DFT results

Calculations on SrRu2O6 [P63/mcm] with r2SCAN yield a heat of formation of -1.61 eV/atom.
Calculations on Pt5CuP [P4/mmm, no. 123] with HSE06 (remark: doubtful: it includes the strain energy of another functional's geometry) yield a heat of formation of -0.38 eV/atom.
Calculations on Ca4NiPd3Zn2 [C2, no. 5] with r2SCAN yield a heat of formation of -0.57 eV/atom.
With HSE06, we obtain for Pb2H3I [P-3m1, no. 164] (remark: doubtful: it includes the strain energy of another functional's geometry) a heat of formation of 0.20 eV/atom.
Calculations on IrCo6Pt5 [Cmmm] with PBEsol yield a heat of formation of -0.03 eV/atom.
Calculations on MnIr4CuCd2 [P4/mmm, no. 123] with PET-OMat-S (machine-learned potential) yield a heat of formation of 0.22 eV/atom.
With PBEsol, we obtain for Lu4FeZn3 [P4/mmm, no. 123] a heat of formation of -0.24 eV/atom.
Calculations on Sr2Se3 [P-1, no. 2] with optB88-vdW yield a heat of formation of -1.67 eV/atom.